Calculated properties

| Crystal | Symmetry | System | Functional | Remark | Result | expt. |
|---|---|---|---|---|---|---|
| frankdicksonite (BaF2) | - | - | r2SCAN | - | calculated band gap 7.34 eV | band gap = 10.6 eV |
| Ti2SrBaO6 | Fm-3m | biaxially strained by +2.4% in the (110) plane, cell otherwise fixed | LDA | - | calculated band gap 1.65 eV | Ba0.5Sr0.5TiO3 (alloy, Pm-3m): optical gap = 3.96 eV (film) |
| TiSi2O6 | C222 | at 12 GPa | PBE | - | volume 14.5 Å³ per atom | - |
| Ag2CeP2 | P4/nmm | - | MACE-MPA-0 (machine-learned potential) | without LO-TO splitting | highest zone-center phonon frequency 336 cm⁻¹ | - |
| famatinite (Cu3SbS4) | - | - | PBEsol | - | density of states within about 0.2 eV of the Fermi level 0.252 states/eV per atom | - |
| TaSi3C2Ge2 | Pm | at 20 GPa | r2SCAN | - | calculated band gap 0.00 eV | - |
| InAlPAs | Pmm2 | - | PBE | - | longest distance from In to its first shell of neighbours 2.634 Å | - |
| VHf2S3Te3 | Cm | - | rev-vdW-DF2 | doubtful | mean distance from the V site to its 6 nearest neighbours 2.579 Å | - |
| ScB3N4 | Pmm2 | at 1.5 GPa | GFN1-xTB (tight binding) | - | volume 8.9 Å³ per atom | - |
| SnGeN2 | Ima2 | biaxially strained by -2.25% in the (001) plane, cell otherwise fixed | PBE0@PBE | - | calculated smallest direct gap 2.555 eV | - |
| Cd2ZnF6 | Immm | - | rev-vdW-DF2 | - | mean electron effective mass 0.37 electron masses | - |
| Sn2CGe | P3m1 | - | PET-OMAD-S (machine-learned potential) | without LO-TO splitting | highest zone-center phonon frequency 504 cm⁻¹ | - |
| Cu2Mn6CO | P4/mmm | - | LDA | - | net magnetic moment 1.66 μB per atom | - |
| Ga3TeSeS | - | sheet | HSE06@PBE | - | electron affinity 3.55 eV | - |
| inverse perovskite BaLiH3 | - | - | PET-MAD-S 1.6 (machine-learned potential) | - | bulk modulus 35 GPa | - |
| Ge3C | C2/m | - | r2SCAN | - | volume 16.8 Å³ per atom | - |
| Zr3SiO8 | Amm2 | - | SevenNet-l3i5 (machine-learned potential) | - | volume 11.4 Å³ per atom | - |
| alpha-SrSi2 | - | biaxially strained by -4.5% in the (111) plane, cell otherwise fixed | PBEsol | - | energy relative to the unstrained cell 52.83 meV/atom; mean in-plane stress, positive in tension -8.947 GPa | - |
| MoWSe2Te2 | P-6m2 | - | rev-vdW-DF2 | - | volume 22.9 Å³ per atom | - |
| ZnPb2STe2 | P3m1 | - | RPBE | - | mean electron effective mass 0.26 electron masses | - |
| GeSi5C5Sn | P3m1 | +1% biaxial strain in the (0001) plane | GFN1-xTB (tight binding) | - | density of states within about 0.4 eV of the Fermi level 0.068 states/eV per atom; energy relative to the unstrained cell 3.023 meV/atom; mean in-plane stress, positive in tension 3.565 GPa | - |
| Hf5Al2C3 | R-3m | -2.4% biaxial strain in the (0001) plane | PBE | doubtful | density of states within about 0.2 eV of the Fermi level 0.266 states/eV per atom | - |
| L12 NbRu3 | Pm-3m | -2.4% biaxial strain in the (001) plane | PBE | - | calculated band gap 0.00 eV | unstrained NbRu3 (phase not stated): band gap = 0 eV (a metal, no gap) |
| MgSn2O3 | P21/m | +2.4% uniaxial strain along [010] | PBE+D3(BJ) | - | lattice constant a 5.964 Å; lattice constant b 4.092 Å; lattice constant c 8.491 Å; density 5.007 g/cm³; mean distance to the nearest neighbour 2.080 Å; shortest distance from Mg to its first shell of neighbours 1.980 Å | - |